DFT results

We ran DFT (r2SCAN) on tetragonal SrPdCuAl5 (P4mm) and found that its shear modulus of elasticity is 43 GPa and its elastic modulus (E) is 110 GPa.
When tetragonal SmZnAsO (P4/nmm) is calculated with DFT (r2SCAN), the shear modulus of elasticity is 41 GPa and the elastic modulus (E) is 106 GPa.
We ran DFT (r2SCAN) on orthorhombic Fe4Zn (Fmmm) and found that its shear modulus of elasticity is 62 GPa and its elastic modulus (E) is 164 GPa.
When orthorhombic SrPdCu (Pnma) is calculated with DFT (r2SCAN), the shear modulus of elasticity is 25 GPa and the elastic modulus (E) is 66 GPa.
When tetragonal Rb2CdGeTe4 (I-42m) is calculated with r2SCAN+rVV10, the shear modulus of elasticity is 12 GPa and the elastic modulus (E) is 29 GPa.
We ran DFT (r2SCAN) on orthorhombic GdTe3 (Cmcm) and found that its shear modulus of elasticity is 19 GPa and its elastic modulus (E) is 48 GPa.
When orthorhombic Mn3FeRh2As3 (Amm2) is calculated with DFT (r2SCAN), the shear modulus of elasticity is 54 GPa and the elastic modulus (E) is 142 GPa.
When hexagonal Ti4GeN3 (P63/mmc) is calculated with DFT (r2SCAN), the shear modulus of elasticity is 141 GPa and the elastic modulus (E) is 350 GPa.
We ran r2SCAN+rVV10 on orthorhombic Sc4Bi3Te (Pmm2) and found that its shear modulus of elasticity is 40 GPa and its elastic modulus (E) is 100 GPa.
When pyrite-type Ir3Te8 (R-3) is calculated with DFT (r2SCAN), the shear modulus of elasticity is 55 GPa and the elastic modulus (E) is 133 GPa.
We ran DFT (r2SCAN) on orthorhombic Ru2Si (Pnma) and found that its shear modulus of elasticity is 111 GPa and its elastic modulus (E) is 293 GPa.
We ran r2SCAN+U on trigonal TlScCr2O8 (P-3m1) and found that its shear modulus of elasticity is 20 GPa and its elastic modulus (E) is 52 GPa.
We ran DFT (r2SCAN) on tetragonal MnFeAl (P4/nmm) and found that its shear modulus of elasticity is 58 GPa and its elastic modulus (E) is 147 GPa.
We ran DFT (r2SCAN) on orthorhombic Pd2Tl (Pnma) and found that its shear modulus of elasticity is 29 GPa and its elastic modulus (E) is 82 GPa.
We ran DFT (r2SCAN) on tetragonal Y3Al2 (P42/mnm) and found that its shear modulus of elasticity is 41 GPa and its elastic modulus (E) is 101 GPa.
We ran DFT (r2SCAN) on NaPTeO5 (P-1) and found that its shear modulus of elasticity is 26 GPa and its elastic modulus (E) is 64 GPa.
We ran r2SCAN+rVV10 on SrCaMgP2 (Cmc21) and found that its shear modulus of elasticity is 34 GPa and its elastic modulus (E) is 84 GPa.
When hexagonal NaBC (P63/mmc) is calculated with DFT (r2SCAN), the shear modulus of elasticity is 119 GPa and the elastic modulus (E) is 280 GPa.
We ran r2SCAN+rVV10 on PbCu2TeSe2 (Cmc21) and found that its shear modulus of elasticity is 7 GPa and its elastic modulus (E) is 19 GPa.
When orthorhombic Dy2Pd2Ga (Immm) is calculated with DFT (r2SCAN), the shear modulus of elasticity is 32 GPa and the elastic modulus (E) is 88 GPa.
We ran DFT (r2SCAN) on tetragonal CaYMg (P4/nmm) and found that its shear modulus of elasticity is 20 GPa and its elastic modulus (E) is 49 GPa.
We ran DFT (r2SCAN) on orthorhombic Y3O4Br (Cmcm) and found that its shear modulus of elasticity is 40 GPa and its elastic modulus (E) is 107 GPa.
We ran r2SCAN+U+rVV10 on LiCo8O16 (P-1) and found that its shear modulus of elasticity is 45 GPa and its elastic modulus (E) is 114 GPa.
When rhombohedral Ho2Tm2Co3 (R-3m) is calculated with DFT (r2SCAN), the shear modulus of elasticity is 42 GPa and the elastic modulus (E) is 104 GPa.
We ran DFT (r2SCAN) on cubic BaRhP (P213) and found that its shear modulus of elasticity is 31 GPa and its elastic modulus (E) is 83 GPa.
We ran r2SCAN+U on Cr2O(PO4) (C2/c) and found that its shear modulus of elasticity is 80 GPa and its elastic modulus (E) is 207 GPa.
When orthorhombic In4BiP3 (Amm2) is calculated with r2SCAN+rVV10, the shear modulus of elasticity is 26 GPa and the elastic modulus (E) is 68 GPa.
When orthorhombic ZrTiN (Pmmn) is calculated with DFT (r2SCAN), the shear modulus of elasticity is 93.2 GPa and the elastic modulus (E) is 235 GPa.
When tetragonal Ca5Hg3 (I4/mcm) is calculated with DFT (r2SCAN), the shear modulus of elasticity is 9 GPa and the elastic modulus (E) is 25 GPa.
We ran DFT (r2SCAN) on triclinic Sr3Al3N5 (P-1) and found that its shear modulus of elasticity is 57 GPa and its elastic modulus (E) is 147 GPa.
We ran DFT (r2SCAN) on monoclinic K2ThMo3O12 (C2/c) and found that its shear modulus of elasticity is 22 GPa and its elastic modulus (E) is 57 GPa.
When cubic MnN (F-43m) is calculated with DFT (r2SCAN), the shear modulus of elasticity is 38 GPa and the elastic modulus (E) is 106 GPa.